Calculated properties

According to r2SCAN+rVV10, SnFr2I6 (space group Fm-3m) has a formation enthalpy of -1.1 eV per atom.
At the DFT (r2SCAN) level, ScRaNaSi2O7 (space group P21/m) shows a formation enthalpy of -3.2 eV per atom.